DFT results

formula; space group; functional; remark; highest Γ-point phonon frequency [cm^-1]
WVN; P3m1, no. 156; HSE06 hybrid DFT; without LO-TO splitting; 575
MgZn₂Se₃; Imm2, no. 44; DFT (PBEsol); without LO-TO splitting; 292